Calculated properties

When Cu2AuInS4 (I-42m) is calculated with r2SCAN, the spectral reflectance R(λ) at 450 nm is 18 %, the spectral reflectance R(λ) at 550 nm is 8 %, the spectral reflectance R(λ) at 633 nm is 3 % and the spectral reflectance R(λ) at 650 nm is 8 %.

When Au6SnBi (Pmm2) is calculated with r2SCAN, the cell volume per atom is 20.4 Å3/atom.